Simulation summary

Formula; Symmetry; System; Method; Remark; Result
phosphosilicate glass (PSG) with P:Si = 1:8 (Si32P4O74 model); -; reaction P=O + H2O → P(OH)-OH of one molecule with one P=O bond, at one 1.45 Å bond picked for a low transition state, with the attacked P bonded to 4 O, and the double bond's O to 1 P; r2SCAN+rVV10; "this method missed its lab check on reaction energies; the glass is a bond-switching model"; reaction energy (from the free gas and the empty glass, negative if favourable) -0.16 eV
gas-phase dissociative ionization e⁻ + SnF4(thf) → SnF3(thf)⁺ + F + 2 e⁻; -; thf: tetrahydrofuran; ωB97M-V//ωB97X-D3(BJ); not checked against measurements; thermochemical threshold energy at 0 K 12.19 eV
H at the [1-10]-tilt Σ3 (111) symmetric grain boundary in bcc Mo; -; interstitial, 5.82 solute atoms per nm²; r²SCAN; -; "shortest H-Mo distance 2.01 Å; Bader charge of the H solute -0.45 e; expansion normal to the boundary, relative to the clean one 0.10 Å"
Si; -; copper interstitial, in the growth that favours it most, with chemical potentials relative to the elements of -0.1 eV for Cu; r2SCAN with HSE06 band edges; a lower state may be missing; "formation energy with Fermi level at valence band top (charge +1) 0.97 eV; formation energy with Fermi level at valence band top (charge 0) 2.02 eV; formation energy with Fermi level in mid gap 1.54 eV"
free pair of neutral silicon and krypton atoms; -; lowest electronic state found, spin-unrestricted; scalar-relativistic r2SCAN; -; "expectation value of S² (1.1 Å apart) 2.02; expectation value of S² (1.2 Å apart) 2.02; expectation value of S² (1.3 Å apart) 2.02; expectation value of S² (1.4 Å apart) 2.02; expectation value of S² (1.5 Å apart) 2.02; expectation value of S² (1.6 Å apart) 2.02"
bare Ru(0001); -; "reaction Hacac → acac* + H* (by O-H scission; Hacac = acetylacetone (enol)), 1.01 nm² cell"; r2SCAN+rVV10; not checked against measurements; reaction energy (from the separated reactants to the adsorbed products, with the surface annealed) -2.69 eV
amorphous In-Ga-Zn oxide (In:Ga:Zn = 2:3:1); -; In atom (bonded to 6 O at 2.06 to 2.31 Å), defect-free, quenched sample 2; HSE06 on r2SCAN geometries; "such values missed their lab check, which had only other elements; a learned potential made the glass; the sign means little, as η is near 1"; quadrupole coupling C_Q of ¹¹⁵In 212 MHz
an O vacancy with added 2 F near the interface of amorphous SiO2 on amorphous InGaZnO4; -; 0.3 Å into the amorphous SiO2 from interface 1; HISS; "one site in one model; a nearby site is lower; a lower state of another sort isn't counted; not checked against measurements"; "binding energy (positive if bound) relative to 2 free F atoms (charge +2 before and after) 5.00 eV; binding energy (positive if bound) relative to 2 free F atoms (Fermi level at the VBM of amorphous InGaZnO4) 5.00 eV; binding energy (positive if bound) relative to 2 free F atoms (Fermi level at mid-gap of amorphous InGaZnO4) 6.95 eV"
elementary step CH2CH* → CH2C* + H* on the N-terminated (10-11) surface of ε-phase TaN; -; -; rev-vdW-DF2; not checked against measurements; reaction energy (each species adsorbed separately) -0.39 eV
cubic Na3Pt4Ge4; I-43m; r2SCAN structure; GGA-PBEsol; -; "ballistic conductance per area (across the (001) plane) 0.300 ×10¹⁵ S/m²; ballistic conductance per area (across the (110) plane) 0.299 ×10¹⁵ S/m²; ballistic conductance per area (across the (111) plane) 0.310 ×10¹⁵ S/m²"
tetragonal ZrCuGeAs; P4/nmm; r2SCAN structure; HSE06 + Boltzmann transport with a constant mean free path; not checked against measurements; "transverse orbital magnetoresistance Δρ/ρ (averaged over three axes, with field times mean free path at 100 T nm) 4.5 %; transverse orbital magnetoresistance Δρ/ρ (averaged over three axes, with field times mean free path at 1000 T nm) 140 %; longitudinal orbital magnetoresistance Δρ/ρ (averaged over three axes, with field times mean free path at 100 T nm) 2.7 %; longitudinal orbital magnetoresistance Δρ/ρ (averaged over three axes, with field times mean free path at 1000 T nm) 69 %"
dried a-SiO2 slab with a free OH coverage of 1.4 nm⁻² and strained Si exposed at the surface; -; reacted Hf(OMe)4 (split into C3H9HfO3 (on O and Si) and CH3O (on Si)), coverage 0.69 per nm²; r2SCAN on r2SCAN+rVV10 geometries; "one small patch, and a learned potential made the glass; the surface is metastable, as it has a lower form; other products may be lower"; shift of the vacuum level by the adsorbate (relative to the adsorbate-free surface) -0.24 eV